First-principles data

* S₃Zr (P2₁/m), uniaxially strained by -0.75% along [001]: SCAN0 theoretical band gap 2.94 eV; vs measured: unstrained S3Zr (monoclinic, P21/m): optical gap = 2.17 eV (single crystal, optical transmission)
* MgSnH6 (P312): hybrid DFT (HSE06) E_form 0.21 eV atom⁻¹
* Al₄Co₂CuRu (R-3m): MACE-MPA-0 (machine-learned potential) mean atomic volume 12.5 Å3/atom
* MnNiSeS (Pmm2): r2SCAN+rVV10 unit-cell edge length a 3.595 Å, cell parameter along the b axis 3.623 Å, cell parameter along the c axis 5.263 Å, ρ_calc 5.442 g/cm³, mean nearest-neighbour (NN) spacing 2.206 Å, distance from nickel to the closest atom in its first coordination shell 2.175 Å
* Fe₄GaInN₂ (P-6m2): DFT (PBEsol) mean atomic volume 11.0 Å3/atom
* 6R-Se₂Ta, uniaxially strained by -0.5% along [11-20]: rVV10 N(E) within ~0.2 eV of EF 0.664 states/eV per atom, total energy per atom referenced to zero strain 0.228 meV per atom, uniaxial normal stress (compression negative) -0.621 GPa
* Co₄CuTi₃ (R-3m): PET-OMat-S (machine-learned potential) lowest optical phonon frequency at Γ (imaginary shown as negative) 120.3 cm⁻¹
* C₂KO₂Rb (Cmcm), uniaxially strained by +1.5% along [010]: DFT (r2SCAN) mean atomic volume 17.6 Å3/atom
* SbSc₄Te₃ (Pmm2): DFT (r2SCAN) E_form -1.33 eV atom⁻¹
* C₅Si₄Zr (P3m1): GFN1-xTB (tight binding) reciprocal of the direction-averaged inverse hole effective mass 1.306 m0
* Ta5W4Mo (P4/mmm), -1.5% uniaxial strain along [110]: DFT (PBEsol) mean atomic volume 16.4 Å3/atom
* CdSnO3 (R32), R3 order with 75% unlike pairs: hybrid DFT (HSE06) (remark: doubtful: it includes the strain energy of another functional's geometry) relative energy taking the R-3 atomic ordering with 25% unlike-species pairs as zero 47.12 meV per atom
* BiTiZr₆ (R-3): r2SCAN+D3(BJ)-ATM N(E) within ~0.4 eV of EF 1.405 states/eV per atom
* CuGa₄MnSe₈ (R3m), (0001)-plane biaxial strain: +4.5%: SevenNet-0 (machine-learned potential) mean atomic volume 23.2 Å3/atom
* Ni3Cu (Pmmn): DFT (PBEsol) mean atomic volume 10.6 Å3/atom
* NbO₆TaV (P4₂nm), ferromagnetic order: optPBE-vdW N(E) within ~0.4 eV of EF 0.363 states/eV per atom, degree of spin polarisation around EF 47.20 %, largest on-site spin moment 2.216 μB